Simulation summary

1. hydroxylated monoclinic ZrO2(-111) surface (4.5 bridging OH/nm²), C atom (in C2H3O2; bonded to 2 O and C) of reacted acetic acid (split into C2H3O2 (on Zr) and H (on O)), adsorbed at an areal density of 0.75/nm²: r²SCAN on r²SCAN+rVV10 geometries (remark: other products may be lower) Bader charge of C (ground state) 1.66 e
2. monoclinic (P21/c) ZrO2 with La on 3.12% of the cation sites, Ga on 3.12% of the cation sites and compensating vacancies on 1.56% of the O sites, stress-free, one quasi-random Zr30LaGaO63 cell: r²SCAN+rVV10 (remark: not checked against measurements) Hill bulk modulus 169 GPa, Hill shear modulus 85 GPa
3. TiB2 [P6/mmm]: r²SCAN lattice constant a 3.027 Å, lattice constant c 3.228 Å [observed: a = 3.026 Å (hexagonal)]
4. amorphous indium gallium zinc oxide with an atomic ratio of In:Ga:Zn = 1:1:2, In atom (bonded to 6 O at 2.11 to 2.48 Å), quenched sample no. 6, free of defects: HSE06 on r²SCAN geometries (remark: such values missed their lab check, which had only other elements; a learned potential made the glass) quadrupole coupling C_Q of ¹¹⁵In 207 MHz
5. (110)-oriented W with a (2×1) superstructure of O in threefold hollows (one O per two surface W atoms), reaction BuSH → SBu* + H* (by S-H scission, with the H going to the surface's O; BuSH = butanethiol), 1.13 nm² of surface per supercell: RPBE//r²SCAN+rVV10 (remark: not checked against measurements) reaction energy (from the separated reactants to the adsorbed products) -0.09 eV
6. 4H-silicon carbide, P_Si-B_C, 4H polytype, charge 0, on the C site with 4 Si at 1.89 Å and the Si site with 4 C at 1.88 to 1.89 Å, atom: B with 1 P at 1.85 Å and 3 Si at 1.94 Å, part of the defect: r²SCAN Bader charge of B (ground state) -1.58 e
7. NO adsorbed on Si(100)-(2×1), with one F on each dimer atom, coverage 0.85 per nm², intact: r²SCAN+rVV10 (remark: not checked against measurements; at best metastable, as a reacted form is lower in r2SCAN+rVV10) adsorption energy (negative if bound) -0.30 eV
8. gas-phase ion-pair dissociation e⁻ + TaOCl → TaCl⁺ + O⁻ + e⁻: r²SCAN-D4//ωB97X-D3(BJ) (remark: not checked against measurements; a ground state's spin is unsure; lacks the spin-orbit correction) thermochemical threshold energy at 0 K 13.97 eV
9. h-boron nitride, Cl_N defect: DD-RSH-CAM distance from the Cl atom to its nearest neighbour, B (charge +2) 1.86 Å, displacement of the Cl atom from the lattice site (charge +2) 0.71 Å, distance from the Cl atom to its nearest neighbour, B (charge +1) 1.85 Å, displacement of the Cl atom from the lattice site (charge +1) 1.00 Å, distance from the Cl atom to its nearest neighbour, B (charge 0) 1.81 Å, displacement of the Cl atom from the lattice site (charge 0) 1.35 Å
10. AbA BcB CaC AbA BcB CaC AbA BcB-stacked 8-layer WSe2, stacking sequence read from the bottom up, capital letters denote anions: LDA (remark: not checked against measurements) lattice constant (fixed at the lone layer's) 3.252 Å, electrostatic potential step (vacuum above minus below) -461.3 mV, out-of-plane 2D polarization (positive upward) -4.084 pC/m
11. the gas-phase dissociative ionization e⁻ + TeMe(NHMe) → TeMe + NHMe⁺ (rearranged) + 2 e⁻: B2GP-PLYP-D3(BJ)//ωB97X-D3(BJ) (remark: not checked against measurements) thermochemical threshold energy at 0 K 7.87 eV
12. monoclinic HfO2 [P21/c], La on Hf's site next to a vacancy of O, charge 0, spin 1/2, on the O site with 3 Hf at a mean 2.08 Å, about C1 symmetry, nucleus: O with 3 Hf at 2.06 to 2.17 Å, 3.72 Å from the atom with the most spin: r²SCAN on HSE06 geometries (remark: in a test radical the isotropic part was over 25% off the all-electron value) isotropic ¹⁷O hyperfine coupling a -11.6 MHz, axial ¹⁷O hyperfine coupling b (A∥ = a + 2b) -2.24 MHz
13. Mo(110) slab with a CO adsorbate layer, slab area 1.12 × 10⁻¹⁴ cm² per cell: optB88-vdW//rev-vdW-DF2 mean adsorption energy per adsorbate (negative if bound) (12.5 per nm²) -1.67 eV, mean adsorption energy per adsorbate (negative if bound) (14.3 per nm²) -1.59 eV
14. Li2ZnGe [P63/mmc], r2SCAN structure: r²SCAN with spin–orbit coupling ballistic conductance per area (across the (0001) plane) 0.0626 ×10¹⁵ S/m², ballistic conductance per area (across the (10-10) plane) 0.172 ×10¹⁵ S/m², ballistic conductance per area (across the (11-20) plane) 0.172 ×10¹⁵ S/m², ballistic conductance per area (across the (10-11) plane) 0.161 ×10¹⁵ S/m²
15. α-quartz silica, Ge_Si-B_Si, charge 0, spin 1/2, about C1 symmetry, nucleus: Si with 4 O at 1.61 to 1.62 Å, 4.35 Å from the atom with the most spin: PBEsol on HSE06 geometries (remark: the isotropic part lacks core polarization) isotropic ²⁹Si hyperfine coupling a 1.65 MHz, axial ²⁹Si hyperfine coupling b (A∥ = a + 2b) -0.14 MHz
16. isolated neutral Rb–Zr atom pair, zero of energy at infinitely separated atoms, lowest electronic state obtained: scalar-relativistic MP2 (remark: not checked against measurements) interaction energy (0.8 Å apart) 465.2 eV, interaction energy (0.9 Å apart) 304.8 eV, interaction energy (1 Å apart) 202.5 eV, interaction energy (1.1 Å apart) 136.3 eV, interaction energy (1.2 Å apart) 92.73 eV, interaction energy (1.3 Å apart) 63.39 eV
17. encounter complex in the gas-phase protolytic reaction of IrF6 with N2H4 yielding Ir(NH2NH)F5 and HF, total spin 3/2: ωB97X-D3(BJ) Ir-F distance (bond that the reaction breaks) 1.95 Å, Ir-F Mayer bond order (bond that the reaction breaks) 0.60, H-N distance (bond that the reaction breaks) 1.05 Å, H-N Mayer bond order (bond that the reaction breaks) 0.86, Ir-N distance (bond that the reaction forms) 3.71 Å, Ir-N Mayer bond order (bond that the reaction forms) 0.00
18. the reaction Ru(Me-amd)(CO)2* → Ru(Me-amd)(CO)* + CO* on Ru/Si-terminated CsCl-type RuSi(110), Me-amd: N,N'-dimethylacetamidinate: optB88-vdW//rev-vdW-DF2 (remark: the same calculation in rev-vdW-DF2 missed its lab check) activation barrier from the adsorbed reactant 0.78 eV
19. clean TiN(100), reaction MeSO3H → O3SMe* + H* (by O-H scission, with the H going to the surface's N; MeSO3H = methanesulfonic acid), cell footprint 1.16 nm², gas pressure set to 10 Pa: transition-state theory on r²SCAN+rVV10 (remark: this method missed its lab check on sticking probabilities; its electronic state is in doubt; no saddle was found; the product can fall back, so it assumes a further step that takes 1 s) log10 of the net rate per site in s⁻¹, ignoring competing reactions (150 °C) 4.4, log10 of the net rate per site in s⁻¹, ignoring competing reactions (250 °C) 4.4, log10 of the net rate per site in s⁻¹, ignoring competing reactions (350 °C) 4.3, log10 of the net rate per site in s⁻¹, ignoring competing reactions (450 °C) 3.2
20. scandium trialuminide (Al3Sc) [Pm-3m], vacancy-assisted Mn migration, occupying the Al lattice site, associated with a missing Al atom: optB86b-vdW on r²SCAN geometries (remark: not checked against measurements; activation energies built on it missed their lab check) migration barrier (in all three dimensions) 1.25 eV, top of the highest hop in which the guest moves (above the lowest guest-vacancy pair) 1.25 eV
21. amorphous Al2O3 with 7.2 F atoms/nm², Ga atom (bonded to 3 C, and to O of the surface) of intact adsorbed GaMe3, adsorbed at an areal density of 0.90/nm²: r²SCAN+rVV10 (remark: one small patch, and a learned potential made the glass; the surface is metastable, as it has a lower form; at best metastable, as a reacted form is lower; a bond of the surface opens) shortest bond length Ga-C 1.93 Å, longest bond length Ga-C 2.20 Å, bond length Ga-O (to the surface) 2.16 Å, height above the adsorbate-free surface's top heavy atom 0.1 Å
22. amorphous silicon oxycarbide with 9% C and no H (modelled as Si42C10O64), reaction Si-O + H2 → Si-H + H-O of one molecule with one Si-O bond, at one 1.63 Å bond picked as typical, with the attacked Si bonded to 4 O, and the leaving O to 2 Si at an angle of 134° to the bond: PBE0-D3(BJ) on r²SCAN+rVV10 geometries (remark: the same calculation in r2SCAN+rVV10 missed its lab check on reaction energies; the glass is a bond-switching model) reaction energy (from the free gas and the empty glass, negative if favourable) 1.55 eV
23. gas-phase dissociative ionization e⁻ + ZnMe(Me-amd) → Zn(Me-amd) + CH3⁺ + 2 e⁻, Me-amd: N,N'-dimethylacetamidinato: B2GP-PLYP-D3(BJ)//ωB97X-D3(BJ) (remark: not checked against measurements) thermochemical threshold energy at 0 K 12.86 eV
24. nickel monoaluminide (NiAl) [Pm-3m], pure shear stress on the (110) plane in the [001] direction: GGA-PBEsol true shear stress (at 1.4% shear strain) 1.74 GPa, true shear stress (at 3.5% shear strain) 4.32 GPa, true shear stress (at 7% shear strain) 8.40 GPa, true shear stress (at 10.5% shear strain) 11.8 GPa, true shear stress (at 14% shear strain) 14.5 GPa, true shear stress (at 17.5% shear strain) 16.1 GPa